Calculated properties

SiO2 on 4H-SiC(1-100), O vacancy (charge +2; 5.4 Å into the amorphous SiO2 from the interface; nearest its centre are Si at 2.0 Å, O at 2.0 Å and O at 2.4 Å) in a stack by PBEsol on HSE06 geometries (remark: atoms' shifts narrowly missed their lab check; one small model of the interface) -> defect-induced initial-state O 1s binding-energy shift for one atom 2.7 Å from the defect center (highest value among 3 site types at that distance) 2.43 eV, defect-induced initial-state O 1s core-level shift for one atom 2.9 Å from the defect center 2.40 eV, defect-induced ΔE_B(Si 2p) (initial state, averaged over 2 atoms 3.0 Å from the defect center) 1.57 eV, defect-induced initial-state O 1s core-level shift for one atom 3.0 Å from the defect center 1.54 eV, defect-induced initial-state O 1s core-level shift for one atom 3.1 Å from the defect center 1.23 eV, defect-induced initial-state O 1s core-level shift for one atom 3.2 Å from the defect center 1.22 eV